formula  space group  theory  average total dielectric constant (electronic + ionic)  mean polar optical phonon energy [meV]  average phonon energy [meV]
Ge4Te3Se  R3m  r²SCAN  90.7  19  14
BeTe  F-43m  r²SCAN  8.2  62  35
ZnGeAsP  I212121  r²SCAN  13.4  39  26
monoclinic Cu₂SiS₃  -  r²SCAN  9.7  49  30